Calculated properties

free-standing Hf0.5Zr0.5O2 slab (parent phase: tetragonal P42/nmc, orientation: (001), cation layers: 6), 3.6 x 3.6 x 5.2 Å reference cell for hkl, interleaved Hf and Zr planes, top and bottom surfaces each with 1 HF adsorbed per 26 Å² cell
functional: HSE06 on r²SCAN+rVV10 geometries
remark: not checked against measurements; the film left that phase as it relaxed, and what it became depends on the search; sensitive to the arrangement of H; the k-mesh can miss a band edge
ionisation energy (face with the higher vacuum level): 8.65 eV
ionisation energy (face with the lower vacuum level): 8.50 eV
electron affinity (face with the higher vacuum level): 3.03 eV
electron affinity (face with the lower vacuum level): 2.88 eV